crystal & system & theory & remark & result \\
\hline
Ca-doped SrTiO$_{3}$ perovskite (4 Ca replacing Sr per 8 f.u.) & one quasi-random cell, (001) film at 0% biaxial strain, space group Pm, pseudocubic axes a ≤ b & PBEsol on r2SCAN+rVV10 geometries & not checked against measurements; for one orientation of the dopants & mean Born effective charge of Sr along a 2.64 e; mean Born effective charge of Sr along b 2.55 e; mean Born effective charge of Sr along c 2.48 e; mean Born effective charge of Ca along a 2.46 e; mean Born effective charge of Ca along b 2.54 e; mean Born effective charge of Ca along c 2.59 e \\
perovskite-type SrTiO$_{3}$ in which lanthanum replaces 1 of the strontium atoms and aluminum replaces 1 of the titanium atoms in 4 formula units & lowest arrangement found, (110) film at +2% biaxial strain, space group P1, pseudocubic axes a ≤ b & PBEsol on r2SCAN+rVV10 geometries & not checked against measurements; for one orientation of the dopants & mean Born effective charge of Sr along a 2.57 e; mean Born effective charge of Sr along b 2.52 e; mean Born effective charge of Sr along c 2.65 e; mean Born effective charge of La along a 4.13 e; mean Born effective charge of La along b 4.39 e; mean Born effective charge of La along c 4.30 e \\
perovskite SrTiO3 & (111) film clamped to the lattice of SrRuO3, space group Cc, pseudocubic axes a ≤ b ≤ c & PBEsol on r2SCAN+rVV10 geometries & not checked against measurements & mean Born effective charge of Sr along a 2.55 e; mean Born effective charge of Sr along b 2.55 e; mean Born effective charge of Sr along c 2.55 e; mean Born effective charge of Ti along a 7.12 e; mean Born effective charge of Ti along b 7.11 e; mean Born effective charge of Ti along c 7.11 e \\
perovskite SrTiO3 & (001) film clamped to the lattice of SrVO3, space group I4cm, pseudocubic axes a ≤ b & PBEsol on r2SCAN+rVV10 geometries & not checked against measurements & mean Born effective charge of Sr along a 2.50 e; mean Born effective charge of Sr along b 2.50 e; mean Born effective charge of Sr along c 2.63 e; mean Born effective charge of Ti along a 7.22 e; mean Born effective charge of Ti along b 7.22 e; mean Born effective charge of Ti along c 6.14 e \\
SrTiO$_{3}$ perovskite with 2 N on O sites and 1 oxygen vacancy per 8 f.u. & lowest arrangement found, stress-free, space group Pm, pseudocubic axes a ≤ b ≤ c & PBEsol on r2SCAN+rVV10 geometries & not checked against measurements & mean Born effective charge of Sr along a 2.51 e; mean Born effective charge of Sr along b 2.60 e; mean Born effective charge of Sr along c 2.48 e; mean Born effective charge of Ti along a 6.73 e; mean Born effective charge of Ti along b 6.35 e; mean Born effective charge of Ti along c 6.77 e \\
Ruddlesden-Popper Sr2TiO4 with 2 Pb for Sr in 4 formula units & lowest arrangement found, stress-free, space group P-1, the ideal Ruddlesden-Popper cell's axes a ≤ b & PBEsol on r2SCAN+rVV10 geometries & not checked against measurements & mean Born effective charge of Sr along a 2.41 e; mean Born effective charge of Sr along b 2.43 e; mean Born effective charge of Sr along c 2.83 e; mean Born effective charge of Pb along a 3.31 e; mean Born effective charge of Pb along b 3.06 e; mean Born effective charge of Pb along c 3.18 e \\
SrHfO$_{3}$ perovskite with 1 Hf on Sr sites and 1 strontium vacancy per 8 f.u. & lowest arrangement found, stress-free, space group Pmm2, pseudocubic axes a ≤ b ≤ c & PBEsol on r2SCAN+rVV10 geometries & not checked against measurements & mean Born effective charge of Sr along a 2.39 e; mean Born effective charge of Sr along b 2.53 e; mean Born effective charge of Sr along c 2.64 e; mean Born effective charge of Hf along a 5.75 e; mean Born effective charge of Hf along b 5.37 e; mean Born effective charge of Hf along c 5.26 e \\
perovskite-type SrTiO$_{3}$ in which magnesium replaces 1 of the titanium atoms and lanthanum replaces 2 of the strontium atoms in 8 formula units & lowest arrangement found, stress-free, space group P1, pseudocubic axes a ≤ b ≤ c & PBEsol on r2SCAN+rVV10 geometries & not checked against measurements & mean Born effective charge of Sr along a 2.52 e; mean Born effective charge of Sr along b 2.61 e; mean Born effective charge of Sr along c 2.64 e; mean Born effective charge of La along a 4.32 e; mean Born effective charge of La along b 4.05 e; mean Born effective charge of La along c 4.17 e \\
perovskite SrTiO3 with 1 Al for Ti and 1 interstitial H in 4 formula units & lowest arrangement found, stress-free, space group P1, pseudocubic axes a ≤ b ≤ c & PBEsol on r2SCAN+rVV10 geometries & not checked against measurements & mean Born effective charge of Sr along a 2.55 e; mean Born effective charge of Sr along b 2.54 e; mean Born effective charge of Sr along c 2.62 e; mean Born effective charge of Ti along a 6.18 e; mean Born effective charge of Ti along b 6.53 e; mean Born effective charge of Ti along c 5.93 e \\
perovskite-type SrTiO$_{3}$/BaTiO$_{3}$ superlattice with (110) interfaces & 3 and 1 cation planes in turn, stress-free, space group Pm, pseudocubic axes a ≤ b & PBEsol on r2SCAN+rVV10 geometries & not checked against measurements & mean Born effective charge of Sr along a 2.58 e; mean Born effective charge of Sr along b 2.58 e; mean Born effective charge of Sr along c 2.56 e; mean Born effective charge of Ba along a 2.74 e; mean Born effective charge of Ba along b 2.74 e; mean Born effective charge of Ba along c 2.77 e \\
Hf-doped SrTiO$_{3}$ perovskite (1 Hf replacing Ti per 4 f.u.) & (110) film clamped to the lattice of SrRuO3, space group P1, pseudocubic axes a ≤ b & PBEsol on r2SCAN+rVV10 geometries & not checked against measurements; for one orientation of the dopants & mean Born effective charge of Sr along a 2.52 e; mean Born effective charge of Sr along b 2.54 e; mean Born effective charge of Sr along c 2.55 e; mean Born effective charge of Hf along a 6.42 e; mean Born effective charge of Hf along b 6.40 e; mean Born effective charge of Hf along c 6.56 e \\
Sr$_{2}$HfO$_{4}$ in the Ruddlesden-Popper structure & (001) film at 0% biaxial strain, space group P42/ncm, the ideal Ruddlesden-Popper cell's axes a ≤ b & PBEsol on r2SCAN+rVV10 geometries & not checked against measurements & mean Born effective charge of Sr along a 2.36 e; mean Born effective charge of Sr along b 2.36 e; mean Born effective charge of Sr along c 2.63 e; mean Born effective charge of Hf along a 5.66 e; mean Born effective charge of Hf along b 5.66 e; mean Born effective charge of Hf along c 4.93 e \\
SrHfO$_{3}$ with the perovskite structure & (001) film at -2% biaxial strain, space group P21/m, pseudocubic axes a ≤ b & PBEsol on r2SCAN+rVV10 geometries & not checked against measurements & mean Born effective charge of Sr along a 2.44 e; mean Born effective charge of Sr along b 2.48 e; mean Born effective charge of Sr along c 2.62 e; mean Born effective charge of Hf along a 5.78 e; mean Born effective charge of Hf along b 5.76 e; mean Born effective charge of Hf along c 5.61 e \\
Ruddlesden-Popper Sr4Ti3O10 & (001) film at +1% biaxial strain, space group Fmm2, the ideal Ruddlesden-Popper cell's axes a ≤ b & PBEsol on r2SCAN+rVV10 geometries & not checked against measurements & mean Born effective charge of Sr along a 2.47 e; mean Born effective charge of Sr along b 2.47 e; mean Born effective charge of Sr along c 2.67 e; mean Born effective charge of Ti along a 6.90 e; mean Born effective charge of Ti along b 6.90 e; mean Born effective charge of Ti along c 6.28 e \\
SrZrO$_{3}$ with the perovskite structure & (110) film at +2% biaxial strain, space group Pnma, pseudocubic axes a ≤ b & PBEsol on r2SCAN+rVV10 geometries & not checked against measurements & mean Born effective charge of Sr along a 2.50 e; mean Born effective charge of Sr along b 2.50 e; mean Born effective charge of Sr along c 2.47 e; mean Born effective charge of Zr along a 5.98 e; mean Born effective charge of Zr along b 5.98 e; mean Born effective charge of Zr along c 5.88 e \\
Sr$_{2}$TiO$_{4}$ in the Ruddlesden-Popper structure & (001) film at -1% biaxial strain, space group I4/mmm, the ideal Ruddlesden-Popper cell's axes a ≤ b & PBEsol on r2SCAN+rVV10 geometries & not checked against measurements & mean Born effective charge of Sr along a 2.39 e; mean Born effective charge of Sr along b 2.39 e; mean Born effective charge of Sr along c 2.70 e; mean Born effective charge of Ti along a 7.14 e; mean Born effective charge of Ti along b 7.14 e; mean Born effective charge of Ti along c 5.04 e \\
perovskite-type SrTiO$_{3}$/LaAlO$_{3}$ superlattice with (111) interfaces & 2 and 2 cation planes in turn, stress-free, space group R3, pseudocubic axes a ≤ b ≤ c & PBEsol on r2SCAN+rVV10 geometries & not checked against measurements; functionals give different space groups & mean Born effective charge of Sr along a 2.61 e; mean Born effective charge of Sr along b 2.61 e; mean Born effective charge of Sr along c 2.61 e; mean Born effective charge of La along a 4.35 e; mean Born effective charge of La along b 4.35 e; mean Born effective charge of La along c 4.35 e \\
perovskite-type SrHfO$_{3}$ in which lanthanum replaces 1 of the strontium atoms and nitrogen replaces 1 of the oxygen atoms in 8 formula units & lowest arrangement found, stress-free, space group Pm, pseudocubic axes a ≤ b ≤ c & PBEsol on r2SCAN+rVV10 geometries & not checked against measurements & mean Born effective charge of Sr along a 2.53 e; mean Born effective charge of Sr along b 2.58 e; mean Born effective charge of Sr along c 2.49 e; mean Born effective charge of La along a 4.28 e; mean Born effective charge of La along b 3.90 e; mean Born effective charge of La along c 3.54 e \\
perovskite-type SrTiO$_{3}$ in which lanthanum replaces 4 of the strontium atoms and aluminum replaces 4 of the titanium atoms in 8 formula units & one quasi-random cell, stress-free, space group Cc, pseudocubic axes a ≤ b ≤ c & PBEsol on r2SCAN+rVV10 geometries & not checked against measurements & mean Born effective charge of Sr along a 2.66 e; mean Born effective charge of Sr along b 2.67 e; mean Born effective charge of Sr along c 2.67 e; mean Born effective charge of La along a 4.16 e; mean Born effective charge of La along b 4.31 e; mean Born effective charge of La along c 4.31 e \\
Hf-doped SrTiO$_{3}$ perovskite (1 Hf replacing Ti per 4 f.u.) & (111) film at +2% biaxial strain, space group P1, pseudocubic axes a ≤ b ≤ c & PBEsol on r2SCAN+rVV10 geometries & not checked against measurements; for one orientation of the dopants & mean Born effective charge of Sr along a 2.52 e; mean Born effective charge of Sr along b 2.53 e; mean Born effective charge of Sr along c 2.57 e; mean Born effective charge of Hf along a 6.40 e; mean Born effective charge of Hf along b 6.38 e; mean Born effective charge of Hf along c 6.42 e \\
Zr-doped SrTiO$_{3}$ perovskite (7 Zr replacing Ti per 8 f.u.) & one quasi-random cell, stress-free, space group P-1, pseudocubic axes a ≤ b ≤ c & PBEsol on r2SCAN+rVV10 geometries & not checked against measurements & mean Born effective charge of Sr along a 2.47 e; mean Born effective charge of Sr along b 2.51 e; mean Born effective charge of Sr along c 2.52 e; mean Born effective charge of Zr along a 6.04 e; mean Born effective charge of Zr along b 6.03 e; mean Born effective charge of Zr along c 6.03 e \\
perovskite-type SrTiO$_{3}$/SrSnO$_{3}$ superlattice with (111) interfaces & 1 and 1 cation planes in turn, stress-free, space group P21/c, pseudocubic axes a ≤ b ≤ c & PBEsol on r2SCAN+rVV10 geometries & not checked against measurements & mean Born effective charge of Sr along a 2.51 e; mean Born effective charge of Sr along b 2.56 e; mean Born effective charge of Sr along c 2.56 e; mean Born effective charge of Sn along a 5.06 e; mean Born effective charge of Sn along b 5.07 e; mean Born effective charge of Sn along c 5.07 e \\
SrTiO$_{3}$ with the perovskite structure & (110) film clamped to the lattice of CaRuO3, space group Imm2, pseudocubic axes a ≤ b & PBEsol on r2SCAN+rVV10 geometries & not checked against measurements & mean Born effective charge of Sr along a 2.55 e; mean Born effective charge of Sr along b 2.55 e; mean Born effective charge of Sr along c 2.51 e; mean Born effective charge of Ti along a 7.20 e; mean Born effective charge of Ti along b 7.20 e; mean Born effective charge of Ti along c 7.38 e \\
(111)-oriented rock-salt SrO/BaO superlattice & 2 and 1 cation planes in turn, stress-free, space group P-3m1, pseudocubic axes a ≤ b ≤ c & PBEsol on r2SCAN+rVV10 geometries & not checked against measurements & mean Born effective charge of Sr along a 2.48 e; mean Born effective charge of Sr along b 2.48 e; mean Born effective charge of Sr along c 2.48 e; mean Born effective charge of Ba along a 2.73 e; mean Born effective charge of Ba along b 2.73 e; mean Born effective charge of Ba along c 2.73 e \\